Relaxed structures from a DFT study of a C vacancy near the interface of nitrided SiO2 on the polar faces of 4H-SiC

They can include metastable forms and reference structures, such as a clean host or a free molecule. Learned potentials proposed many of the starting structures, and made any amorphous part.

A periodic cell (C165H6N26O124Si244, charge -1, net moment 1 μB), relaxed in HSE06:
565
Lattice="10.6704 11.089 0 -11.524 11.089 0 -0.4669 -0.38 26.8402" pbc="T T T"
C -3.528 11.789 0.562
C 7.57 11.809 0.558
C 3.301 7.297 0.711
C 0.216 7.95 0.701
C -9.479 13.159 0.734
C 1.608 13.155 0.737
C 2.868 18.384 0.711
C -0.217 19.039 0.692
C -0.954 2.952 0.824
C -4.754 6.524 0.772
C -1.389 14.028 0.817
C -5.175 17.614 0.762
C 1.236 5.068 0.897
N -2.714 8.789 0.915
N 8.387 8.817 0.871
N -5.685 9.567 0.897
N 5.414 9.576 0.89
N -0.545 10.971 0.922
N 10.557 10.988 0.914
N -6.51 12.466 0.95
C 0.791 16.151 0.887
N -1.835 5.831 1.035
N -8.641 10.253 0.966
N 2.458 10.254 0.968
N 4.586 12.475 0.954
N -4.421 14.696 0.989
N 6.678 14.709 0.997
N -7.308 15.38 1.009
N 3.773 15.379 1.002
N -2.267 16.918 1.012
Si -6.066 7.858 1.313
Si 5.04 7.859 1.307
Si -1.042 9.291 1.322
Si -3.987 10.009 1.282
Si 7.115 10.023 1.264
Si -1.788 12.226 1.331
Si 9.315 12.236 1.329
Si -1.471 20.393 1.302
Si -3.041 7.081 1.428
Si 2.005 8.554 1.355
Si -6.952 10.762 1.391
Si 4.148 10.763 1.391
Si -9.936 11.423 1.382
Si 1.156 11.416 1.385
Si -4.834 12.995 1.375
Si 6.262 13.003 1.374
Si -7.746 13.686 1.394
Si 3.336 13.684 1.393
Si 2.52 16.609 1.45
Si -3.464 18.185 1.396
Si 1.568 19.643 1.351
Si 0.782 3.341 1.45
Si -2.311 4.146 1.458
Si 2.972 5.523 1.462
Si -0.144 6.255 1.494
Si 0.335 14.427 1.454
Si -2.75 15.235 1.458
Si -5.653 15.875 1.479
Si 5.421 15.874 1.461
Si -0.588 17.342 1.485
C -6.102 7.774 3.221
C 5.008 7.778 3.213
C 2.004 8.499 3.248
C -0.963 9.238 3.229
C -3.963 10.027 3.205
C 7.138 10.055 3.186
C -1.84 12.222 3.228
C 9.266 12.237 3.228
C -3.525 18.202 3.238
C 1.566 19.587 3.245
C -1.387 20.349 3.211
C 0.763 3.342 3.314
C -2.256 4.096 3.321
C 2.915 5.572 3.328
C -0.102 6.292 3.342
C -3.11 7.058 3.299
C -6.952 10.732 3.272
C 4.147 10.738 3.272
C -9.935 11.478 3.267
C 1.153 11.471 3.27
C -4.808 12.942 3.257
C 6.287 12.959 3.26
C -7.793 13.685 3.281
C 3.283 13.687 3.283
C 0.308 14.431 3.32
C -2.692 15.181 3.307
C -5.629 15.925 3.339
C 5.432 15.924 3.323
C 2.452 16.656 3.313
C -0.552 17.381 3.33
Si 0.311 1.613 3.899
Si 2.477 3.835 3.933
Si -0.536 4.565 3.939
Si -3.536 5.332 3.938
Si 4.636 6.058 3.941
Si 1.618 6.786 3.929
Si -1.396 7.538 3.922
Si -4.394 8.297 3.878
Si 6.714 8.324 3.853
Si -7.389 9.005 3.881
Si 3.724 9.003 3.88
Si 0.73 9.739 3.889
Si -2.255 10.486 3.862
Si 8.846 10.499 3.851
Si -5.244 11.228 3.896
Si 5.856 11.241 3.89
Si -8.227 11.965 3.911
Si 2.861 11.961 3.908
Si -0.133 12.698 3.901
Si -3.118 13.448 3.907
Si 7.986 13.45 3.904
Si -6.074 14.187 3.928
Si 4.997 14.186 3.914
Si 2.012 14.923 3.931
Si -1.011 15.658 3.948
Si 4.152 17.154 3.922
Si 1.152 17.876 3.922
Si -1.832 18.651 3.901
Si 0.3 20.837 3.883
Si -3.911 16.501 3.987
C 0.307 1.613 5.788
C 2.469 3.832 5.813
C -0.537 4.568 5.815
C -3.54 5.322 5.815
C 4.725 6.016 5.821
C 1.638 6.776 5.816
C -1.391 7.525 5.806
C -4.4 8.268 5.783
C 6.695 8.331 5.752
C -7.397 8.989 5.785
C 3.727 8.99 5.784
C 0.735 9.73 5.785
C -2.258 10.459 5.766
C 8.84 10.496 5.755
C -5.256 11.191 5.795
C 5.849 11.243 5.788
C -8.235 11.953 5.802
C 2.86 11.959 5.798
C -0.141 12.693 5.789
C -3.13 13.379 5.788
C 7.984 13.447 5.793
C -6.092 14.137 5.802
C 4.989 14.19 5.8
C 1.972 14.927 5.811
C -1.126 15.673 5.821
C 4.141 17.147 5.806
C 1.132 17.868 5.809
C -1.841 18.651 5.781
C 0.298 20.828 5.779
Si -3.582 18.115 6.336
Si 0.753 3.338 6.415
Si -2.258 4.086 6.411
Si 2.963 5.543 6.425
Si -0.097 6.297 6.416
Si -3.109 7.043 6.424
Si -6.108 7.776 6.423
Si 5.035 7.768 6.417
Si 2.026 8.508 6.428
Si -0.972 9.248 6.417
Si -3.967 9.982 6.413
Si 7.135 10.013 6.403
Si -6.964 10.713 6.419
Si 4.147 10.724 6.414
Si -9.942 11.456 6.402
Si 1.15 11.46 6.402
Si -1.843 12.184 6.399
Si 9.267 12.206 6.395
Si -4.827 12.909 6.42
Si 6.273 12.958 6.419
Si -7.784 13.68 6.421
Si 3.276 13.693 6.414
Si 0.227 14.439 6.412
Si -2.971 15.153 6.432
Si 5.419 15.914 6.427
Si 2.427 16.65 6.419
Si -0.609 17.388 6.407
Si 1.564 19.591 6.424
Si -1.416 20.351 6.408
Si -5.436 15.794 6.489
C -1.407 1.106 8.274
C 0.743 3.336 8.296
C -2.267 4.089 8.283
C -5.252 4.82 8.314
C 2.897 5.557 8.302
C -0.122 6.306 8.291
C -3.112 7.04 8.316
C -6.107 7.772 8.314
C 5.005 7.774 8.312
C -9.099 8.505 8.323
C 2.014 8.508 8.326
C -0.974 9.255 8.311
C -3.97 9.985 8.307
C 7.128 9.999 8.298
C -6.961 10.717 8.317
C 4.141 10.726 8.311
C -9.941 11.45 8.283
C 1.155 11.452 8.282
C -1.839 12.186 8.28
C -4.82 12.938 8.318
C 6.277 12.955 8.308
C -7.788 13.685 8.301
C 3.298 13.693 8.291
C 0.291 14.427 8.292
C -2.716 15.168 8.31
C 2.442 16.648 8.297
C -0.576 17.396 8.286
C -3.546 18.133 8.296
C -1.408 20.351 8.303
C -5.673 15.889 8.367
Si -1 2.837 8.863
Si -3.966 3.593 8.934
Si 1.179 5.095 8.886
Si -1.821 5.803 8.931
Si -4.825 6.544 8.943
Si -2.682 8.768 8.94
Si -5.679 9.489 8.947
Si 5.426 9.491 8.941
Si -11.642 10.98 8.931
Si -0.546 10.982 8.934
Si -3.54 11.71 8.937
Si 7.56 11.718 8.929
Si -6.527 12.446 8.944
Si 4.567 12.455 8.933
Si -9.484 13.162 8.888
Si 1.597 13.17 8.879
Si -1.447 13.928 8.862
Si 3.711 15.416 8.945
Si 0.721 16.186 8.883
Si -2.275 16.889 8.922
Si -5.241 17.624 8.941
Si -0.146 19.106 8.945
Si -3.116 19.851 8.922
Si -7.816 7.275 8.954
Si 3.303 7.276 8.955
Si 0.3 8.019 8.951
Si -8.672 10.228 8.953
Si 2.432 10.234 8.951
Si -4.396 14.668 8.972
Si -7.37 15.408 8.959
C -1.011 2.834 10.712
C 1.17 5.107 10.749
C -9.478 13.151 10.749
C 1.615 13.156 10.742
C -1.443 13.917 10.716
C 0.733 16.195 10.746
C -3.959 3.598 10.828
C -1.822 5.799 10.832
C -4.822 6.542 10.838
C -2.682 8.776 10.833
C -5.685 9.479 10.848
C 5.415 9.483 10.844
C -11.634 10.99 10.837
C -0.536 10.989 10.839
C -3.537 11.715 10.836
C 7.561 11.723 10.826
C -6.534 12.448 10.84
C 4.564 12.455 10.829
C -2.259 16.886 10.832
C -5.247 17.631 10.844
C -3.111 19.869 10.827
C -7.82 7.267 10.861
C 3.283 7.267 10.864
C 0.282 8.015 10.86
C -8.677 10.224 10.866
C 2.424 10.228 10.863
C -4.389 14.672 10.859
C -7.381 15.41 10.87
C 3.718 15.417 10.854
C -0.152 19.104 10.857
Si 0.735 3.333 11.138
Si 0.299 14.421 11.136
Si -1.389 1.143 11.429
Si -2.23 4.062 11.431
Si -3.106 7.045 11.431
Si 7.12 9.998 11.445
Si -1.817 12.229 11.434
Si -4.827 12.953 11.449
Si 6.272 12.961 11.432
Si -2.66 15.149 11.438
Si -3.535 18.137 11.43
Si -5.234 4.82 11.473
Si 2.847 5.538 11.491
Si -0.117 6.274 11.484
Si -6.114 7.747 11.488
Si 4.99 7.748 11.49
Si -9.118 8.49 11.481
Si 1.987 8.493 11.482
Si -0.978 9.278 11.471
Si -3.979 9.995 11.452
Si -6.96 10.721 11.46
Si 4.141 10.724 11.454
Si -9.936 11.48 11.499
Si 1.162 11.483 11.496
Si -7.821 13.685 11.465
Si 3.274 13.688 11.453
Si -5.66 15.907 11.482
Si 2.412 16.627 11.483
Si -0.556 17.362 11.481
Si -1.411 20.368 11.468
C 0.734 3.328 12.862
C 0.305 14.416 12.861
C -1.371 1.171 13.328
C -2.195 4.048 13.35
C -3.098 7.057 13.295
C -3.991 10.005 13.339
C 7.108 10.01 13.333
C 4.135 10.711 13.346
C -1.798 12.257 13.334
C -4.843 12.966 13.317
C 6.255 12.974 13.303
C -3.526 18.148 13.298
C -5.193 4.83 13.389
C 2.823 5.501 13.431
C -0.129 6.25 13.439
C -6.131 7.717 13.41
C 4.967 7.72 13.414
C -9.133 8.48 13.368
C 1.966 8.483 13.369
C -0.987 9.311 13.381
C -6.964 10.707 13.352
C -7.838 13.698 13.374
C 3.259 13.701 13.363
C -2.621 15.137 13.358
C -5.619 15.919 13.399
C 2.394 16.588 13.423
C -0.558 17.338 13.438
C -1.414 20.401 13.381
C -9.935 11.504 13.489
C 1.163 11.506 13.486
Si 0.356 1.839 13.884
Si -2.692 2.357 13.915
Si 2.209 3.734 13.88
Si -0.374 4.38 13.888
Si -3.432 5.33 13.915
Si -1.42 7.582 13.949
Si -7.417 8.977 13.922
Si 3.682 8.981 13.922
Si -2.297 10.553 13.94
Si 8.8 10.554 13.935
Si -5.272 11.245 13.945
Si 5.826 11.25 13.935
Si -0.07 12.928 13.884
Si -3.119 13.445 13.922
Si 1.781 14.823 13.875
Si -0.802 15.469 13.889
Si -3.859 16.421 13.919
Si -1.848 18.671 13.95
Si -6.548 5.958 14.047
Si -4.4 8.26 13.962
Si 6.699 8.264 13.962
Si -8.192 11.975 14.003
Si 2.906 11.977 13.995
Si -6.104 14.214 13.99
Si 4.992 14.216 13.98
Si 4.551 5.96 14.055
Si 1.565 6.732 14.079
Si -10.382 9.741 14.06
Si 0.716 9.744 14.059
Si 1.135 17.817 14.075
C 0.729 3.298 15.175
C 0.308 14.387 15.174
H -4.386 8.251 15.442
H 6.714 8.265 15.442
O -3.136 5.456 15.529
O -7.612 8.932 15.545
O 3.481 8.942 15.546
O -3.564 16.548 15.534
O -2.711 2.191 15.555
O -2.552 10.737 15.575
O 8.546 10.741 15.571
O -7.885 12.056 15.627
O 3.212 12.062 15.62
O -3.136 13.277 15.562
O 4.547 5.673 15.697
N -1.59 7.78 15.663
N -5.227 11.497 15.689
N 5.871 11.504 15.679
N 4.945 14.195 15.744
O 4.122 16.762 15.69
N -2.015 18.869 15.665
N 0.733 9.431 15.806
N -6.152 14.192 15.753
N 0.312 20.515 15.807
N 1.627 6.8 15.86
N 1.201 17.881 15.857
Si -3.605 11.843 16.184
Si 7.491 11.846 16.178
H 0.711 3.269 16.263
Si -8.969 8.433 16.277
Si 2.125 8.442 16.279
Si -6.47 12.554 16.287
Si 4.628 12.558 16.28
H 0.293 14.359 16.261
Si -2.108 6.325 16.423
Si -2.532 17.414 16.425
O -0.739 5.45 16.7
Si -0.619 8.78 16.689
Si -6.51 15.583 16.732
Si 4.587 15.585 16.726
O -1.165 16.537 16.7
Si -1.04 19.866 16.69
Si 0.607 6.265 17.175
Si 0.183 17.349 17.174
O -4.973 5.178 17.705
O -2.878 6.777 17.74
O 0.026 7.69 17.718
O -5.399 16.267 17.709
O -3.299 17.861 17.747
O -0.397 18.775 17.718
O -8.515 8.428 17.807
O 2.576 8.445 17.809
O -1.312 9.702 17.824
O -3.609 11.958 17.763
O 7.486 11.956 17.758
O -7.594 15.02 17.842
O 3.503 15.021 17.837
O -1.728 20.793 17.822
O -6.624 12.603 17.903
O 4.475 12.607 17.897
Si -4.219 6.35 18.517
Si -4.642 17.436 18.521
O 1.152 5.666 18.605
O 0.728 16.75 18.605
O -5.14 7.671 18.698
O 5.967 7.671 18.702
Si -7.527 13.671 18.75
Si 3.571 13.674 18.747
O 0.266 0.676 18.841
O -0.147 11.754 18.827
O 2.086 13.08 18.95
O -9.013 13.077 18.951
Si -1.08 10.48 19.215
Si -1.51 21.568 19.217
Si -8.639 8.86 19.34
Si 2.461 8.863 19.346
O -5.067 10.335 19.305
O 6.02 10.337 19.302
Si -3.902 11.467 19.261
Si 7.192 11.463 19.255
O -9.045 10.423 19.355
O 2.07 10.43 19.38
Si -9.808 11.836 19.563
Si 1.294 11.838 19.566
Si -5.569 8.841 19.734
Si 5.531 8.84 19.735
O -2.524 10.834 19.771
O 8.563 10.817 19.764
O -3.652 5.814 19.924
O -4.077 16.894 19.927
Si 0.68 6.385 20.023
O -7.159 8.789 19.97
O 3.941 8.773 19.972
Si 0.255 17.468 20.023
O -0.956 6.211 20.121
O 1.424 7.846 20.078
O -4.113 12.808 20.13
O 6.988 12.805 20.126
O -1.38 17.293 20.121
O 0.999 18.931 20.077
O -6.911 13.864 20.222
O 4.186 13.866 20.22
O -0.375 9.837 20.565
O -0.805 20.925 20.567
Si -2.291 5.506 20.744
Si -2.716 16.593 20.748
O -2.175 3.878 20.832
O -2.601 14.964 20.846
O -4.895 8.468 21.144
O 6.207 8.476 21.147
O -10.092 11.966 21.165
O 0.991 11.977 21.163
Si -3.183 2.7 21.321
Si -3.612 13.787 21.329
O 1.19 5.681 21.395
O 0.764 16.766 21.395
Si -6.399 13.694 21.741
Si 4.699 13.697 21.739
Si -10.884 10.7 21.832
Si 0.212 10.703 21.831
O -4.982 14.47 21.878
O 6.117 14.471 21.871
O -2.527 6.09 22.222
O -3.47 10.405 22.157
O 7.629 10.415 22.161
O -6.075 12.163 22.176
O 5.021 12.164 22.172
O -2.952 17.188 22.22
O -2.46 1.839 22.488
Si -4.478 9.203 22.502
Si 6.624 9.211 22.506
O -2.893 12.919 22.493
O -0.564 0.085 22.771
O -9.837 9.936 22.805
O 1.265 9.945 22.8
O -0.995 11.165 22.773
O -7.535 14.205 22.75
O 3.57 14.208 22.756
Si 1.295 5.785 23
Si -2.555 11.419 23.005
Si 8.547 11.43 23.004
Si 0.866 16.871 23.001
O -5.75 9.819 23.274
O 5.353 9.825 23.28
O -3.747 8.138 23.421
O 7.359 8.146 23.423
O 1.839 4.368 23.517
Si -3.357 6.589 23.494
O 2.343 6.918 23.462
O 1.421 15.459 23.521
Si -3.785 17.683 23.491
O 1.909 18.01 23.463
Si -6.226 11.329 23.555
Si 4.875 11.335 23.555
O -4.689 5.694 23.694
O -5.122 16.793 23.681
O -0.087 6.12 23.754
O -0.518 17.197 23.752
O -7.787 11.303 23.88
O 3.315 11.306 23.884
Si 3.187 3.666 24.029
Si 2.765 14.754 24.036
Si -9.058 10.368 24.166
Si 2.043 10.371 24.165
O -2.909 11.099 24.566
O 8.195 11.118 24.567
O -6.512 7.318 24.671
O 4.587 7.323 24.678
O 4.193 4.692 24.762
Si -5.803 5.868 24.841
Si 5.292 5.869 24.834
O -2.445 6.536 24.805
Si -8.105 7.527 24.799
Si 2.994 7.527 24.801
O -5.375 11.961 24.797
O 5.727 11.978 24.792
O 3.774 15.775 24.778
O -2.877 17.62 24.805
O -8.536 9.058 24.927
O 2.56 9.058 24.923
Si -0.96 6.056 25.116
O -10.001 11.239 25.135
O 1.098 11.237 25.136
O -8.873 13.637 25.067
O 2.223 13.636 25.072
Si -1.393 17.134 25.114
O -0.037 2.175 25.235
O -0.467 13.258 25.229
O -2.803 2.376 25.366
O -3.235 13.446 25.362
O -1.102 4.48 25.492
Si -3.912 11.952 25.531
Si 7.188 11.97 25.529
O -1.539 15.555 25.479
Si 1.439 1.667 25.701
Si 1.008 12.754 25.701
Si -1.779 13.998 25.847
Si -1.345 2.922 25.851
O 2.554 6.723 26.145
O -0.29 7.148 26.145
O 2.131 17.81 26.144
O -0.716 18.229 26.138
O -4.995 5.888 26.229
O -5.427 16.958 26.221
H 0.814 4.698 26.648
H 0.364 15.769 26.638
